Calculated properties

## amorphous Si3N4 with 4.3 NH2 and 4.3 NH per nm², surface N atom (bonded to H and Si, and to O of the adsorbate; 0.5 Å below the adsorbate-free surface's top heavy atom) beside reacted O2 (split into O (on N) and O (on Si)), coverage 0.86 per nm²
HSE06 ΔSCF on r²SCAN+rVV10 geometries results
remark: its lab check passed, but had no case like this; one small patch, and a learned potential made the glass; the surface is metastable, as it has a lower form; other products may be lower; less sure, as electrons probably drifted into a level that the hole pulls down
N 1s XPS peak position on a binding-energy scale zeroed at the adsorbate-free surface's vacuum level and calibrated with one measured line: 403.62 eV
N 1s CLS relative to the substrate component: 2.54 eV

## hydroxylated α-cristobalite SiO$_{2}$(101) (single silanols, 4.9 OH/nm²), N atom (in C12H31MoN4; bonded to 2 C and Mo; N-C 1.45 Å, N-Mo 1.97 Å) of the adsorbed product of the step O-H* + Mo(NtBu)2(NMe2)2 → O-Mo(NtBu)(NHtBu)(NMe2)2*, at a coverage of 0.61/nm²
PBEsol ΔSCF on r²SCAN+rVV10 geometries results
remark: its lab check passed, but had no case like this; the product may have lower forms
N 1s XPS peak position on a binding-energy scale zeroed at the adsorbate-free surface's vacuum level and calibrated with one measured line: 403.52 eV

## AlN(10-10), with one F on each top Al and one H on each top N
PBEsol ΔSCF on r²SCAN+rVV10 geometries results
remark: its lab check passed, but had no case like this
nitrogen 1s ionisation energy (interior line, approx. 6 Å below the surface, relative to vacuum, calibrated against a single measured line): 403.50 eV